{"compound": "ordered La2Hf0.5Zr0.5RuAs2O2", "space_group": "I-42m", "method": "optB88-vdW", "remark": "doubtful: it includes the strain energy of another functional's geometry", "excess enthalpy over a mechanical mixture of P-4m2 La2ZrRuAs2O2 and P-4m2 La2HfRuAs2O2 [meV per atom]": -0.090}